Computed values

Within r2SCAN, CaZn2 (Imma) is found to have a r2SCAN resistivity of a square wire of width 8 nm at 300 K of 35.8 uOhm cm. Within r2SCAN, SeOCl2 (Pmn21) is found to have an atomic volume of 26.6 Å³ per atom. Cs2Se3S2 (Cmc21) was studied in r2SCAN, where its atomic volume equals 33.1 Å³ per atom. Li2Al3Si (P-4m2) was studied in r2SCAN, where its E_f equals -0.08 eV/atom. Within r²SCAN+rVV10, SrMgSi (Pnma) is found to have an atomic volume of 25.1 Å³ per atom. ScHfN2 (R-3m) (wavelength: 633, thickness: 10) was studied in PBEsol, where its variation of reflectance R with polarisation at 633 nm equals 3 points. CrSbS3 (Pnma) was studied in r2SCAN, where its E_f equals -0.70 eV/atom. antifluorite potassium chloroplatinate was studied in the Bethe-Salpeter equation (on r²SCAN's bands), where its singlet–triplet energy gap ΔEST equals 324.0 meV and its BSE binding energy of the lowest singlet exciton equals 1.568 eV.